When VGe (space group #198) is calculated with LAK (remark: doubtful: it includes the strain energy of another functional's geometry), the enthalpy of formation is -0.20 eV atom⁻¹.
We ran HSE06 on Al3GaAsSb3 (space group #38) (pressurized to 4 GPa) and found that its unit cell dimension a is 4.195 angstrom, its b lattice parameter is 8.393 angstrom, its unit cell dimension c is 11.85 angstrom, its theoretical density is 4.706 g cm⁻³, its average nearest-neighbor distance is 2.525 angstrom and its minimum first-shell distance around Sb is 2.577 angstrom.
We ran HSE06 on LiC2O2 (space group #12) and found that its min. optical phonon freq. at Γ (imag. as negative) is 89.10 1/cm.
We ran PBEsol on InZr3 (space group #223) and found that its min. optical phonon freq. at Γ (imag. as negative) is 93.80 1/cm, its λep is 0.543 and its electron mean free path (EMFP) at 300 K is 3.083 nm.